Calculated properties

| compound | symmetry | case | method | remark | result |
|---|---|---|---|---|---|
| α-quartz GeO2 | - | N dopant on an O site, +1 charge state, S = 1, near-C1 symmetry | PBEsol on HSE06 geometries | such values missed their lab check; a lower, rearranged state exists; not corrected for spin contamination | electron spin dipole-dipole part of the fine-structure parameter D 42151 MHz; unsigned ZFS E value (electron spin dipolar term only) 261 MHz |
| Cu | Fm-3m | H-O pair (interstitial H and interstitial O), 108-site supercell, 5.08 Å apart, sharing no host neighbours, H beside 6 Cu, O beside 6 Cu | r²SCAN | not checked against measurements | binding energy of the complex (positive if association is favoured) -0.006 eV |
| gas-phase dissociative ionization e⁻ + AcOnBu → CH3CH2CH2CH2OCO⁺ + CH3 + 2 e⁻ | - | parent molecule: butyl acetate | B2GP-PLYP-D3(BJ)//ωB97X-D3(BJ) | this method's mean absolute error is over its lab check's limit | thermochemical threshold at 0 K 10.68 eV |
| the reaction cyclo[CH(O)CHCHCHCH]* → cyclo[CCHCH(O)CHCH]* + H* on Ru(10-11) | - | - | r²SCAN+rVV10//rev-vdW-DF2 | not checked against measurements | reaction energy E_rxn, non-interacting separate adsorbates -0.14 eV |
| cyclo[CH(SiH3)CHCHCHCH]* → Cp(ads) + SiH3* on the Si-terminated (111) surface of CoSi2 | - | - | r²SCAN+rVV10//rev-vdW-DF2 | not checked against measurements | reaction energy E_rxn, non-interacting separate adsorbates -0.93 eV |
| a 6-atom In cluster on monolayer WSe2 | - | lowest form found, unreacted with the surface | r²SCAN+rVV10 | this method missed its lab check | binding energy per atom relative to isolated adatoms (positive = bound) 0.89 eV; cohesive energy per atom of the adsorbed cluster, including its bonding to the surface, vs. free atoms (positive = bound) 1.80 eV; binding energy relative to separate adsorbed clusters of 4 and 2 atoms (positive if bound) 1.63 eV; binding energy relative to separate adsorbed clusters of 3 and 3 atoms (positive if bound) 2.28 eV |
| silanol-terminated SiO2(101) in the α-cristobalite structure, α_OH = 4.9 OH/nm² (single silanols only) | - | reaction O-HfBr3* + NH3 → O-HfBr2(NH2)* + HBr (co-reactant's ligand exchange; following O-H* + HfBr4 → O-HfBr3* + HBr; the grafted Hf is bonded to one O and one OH of the surface), 1.63 nm² supercell | r²SCAN+rVV10 | - | Bader atomic charge Q(O) of the reacting atom in the transition-state structure -1.48 e; Bader atomic charge Q(Hf) of the reacting atom in the transition-state structure 2.52 e; Bader atomic charge Q(Br) of the reacting atom in the transition-state structure -0.37 e; Bader atomic charge Q(N) of the reacting atom in the transition-state structure -1.31 e |
| the aqueous oxidation of the Si-Si bond of Si(SiH3)2F-SiH3 (a cluster model of silicon) by peracetic acid | - | 3 further explicit waters, etchant at 1 mol/L, multistep oxidation | B3LYP-D4/C-PCM | this method missed its lab check | rise in G at 25 °C evaluated between the same two points as the ωB97M-V barrier 66.8 kJ/mol |
| amorphous phase of In-Ga-Zn-O with 1:3:6 cation stoichiometry | - | Zn atom (bonded to 5 O; 3.55 Å from the defect) at an O vacancy (charge 0; the missing O was bonded to 1 In, 2 Ga and 1 Zn; nearest metals Ga at 1.6 Å, Ga at 1.7 Å, Zn at 1.8 Å, In at 2.8 Å and Ga at 3.2 Å) | LAK on r²SCAN geometries | such values missed their lab check; a learned potential made the glass | ⁶⁷Zn NQCC (C_Q) 24.3 MHz |
| 4H-SiC | P63mc | Be on C's site, 4H polytype, quasi-cubic (k) C site, charge -2, no free-carrier scattering, 1e20 defects/cm³ | HSE06 (partly with r²SCAN force constants) + T-matrix and Boltzmann transport | the same calculation in r2SCAN missed its lab check on dopants that give free carriers; the defect's scattering is probably a little low; the change in the bonds probably reaches beyond the atoms calculated | average phonon-defect scattering rate at 2 THz 0.15 ns⁻¹; average phonon-defect scattering rate at 3 THz 0.76 ns⁻¹; average phonon-defect scattering rate at 4 THz 2.6 ns⁻¹; average phonon-defect scattering rate at 6 THz 20 ns⁻¹; average phonon-defect scattering rate at 8 THz 130 ns⁻¹; average phonon-defect scattering rate at 12 THz 110 ns⁻¹ |
| isolated Sb atom on a suspended pristine 1H-TaS2 monolayer | - | - | r²SCAN+rVV10 on rev-vdW-DF2 geometries | not checked against measurements; noisy, as this method makes the sheet falsely magnetic | penetration barrier through the sheet from the landing site 5.12 eV |
| oxygen vacancy in amorphous indium–gallium–zinc oxide (In:Ga:Zn atomic ratio 1:1:2) | - | sample #6, 162 atoms | HSE06 + transition-state theory with r²SCAN prefactors | a learned potential made the glass; not checked against measurements | Arrhenius E_a of defect diffusivity D, charge +2, 100–400 °C 1.06 eV; log10 of the diffusion prefactor in cm²/s (charge +2, 100 to 400 °C) -1.6 |
| the gas-phase reaction GeMe3(OiPr) → GeMe3 + OiPr | - | - | PBE0-D3(BJ) | not checked against measurements | BDE at 298 K 376.5 kJ/mol; reaction entropy change at 298 K, 1 bar 180 J/(mol K) |
| RhCp(CO)2 adsorbed on Rh(111) precovered with 10.2 O per nm² | - | supercell area of 1.57 nm² | RPBE//rev-vdW-DF2 | the same calculation in rev-vdW-DF2 missed its lab check on clean surfaces; it may split as it lands | change in adsorption energy relative to the clean surface (positive = weaker binding) 1.55 eV |
| C2H5* + O* → C2H4* + OH* step on the (0001) surface of Co | - | - | harmonic transition-state theory on optB88-vdW//rev-vdW-DF2 | the same calculation in rev-vdW-DF2 missed its lab check on barriers | log10 of the forward rate constant in site⁻¹ s⁻¹ at 200 °C and unit coverages 3.7; log10 of the forward rate constant in site⁻¹ s⁻¹ at 300 °C and unit coverages 5.3; log10 of the forward rate constant in site⁻¹ s⁻¹ at 400 °C and unit coverages 6.5; log10(k_rev/s⁻¹) at 300 °C, per site at unit coverages 5.0 |
| polar orthorhombic ZrO2 (space group 29) with cation-site Ba at 3.12% and compensating O vacancies on 1.56% of the O sublattice | - | biaxially strained (+2%) (111) film, single Zr31BaO63 SQS, coherent polarization reversal by exchange of the polar and nonpolar spacer layers | r²SCAN+rVV10 | not checked against measurements | ferroelectric switching energy barrier 39.3 meV per formula unit; end-point energy difference of the switching path (final minus initial) at fixed dopant arrangement 18.3 meV per formula unit; spontaneous polarization P_s (half the switched charge along c) 44.0 μC/cm²; projection of the spontaneous electric polarisation onto the film normal 25.0 μC/cm² |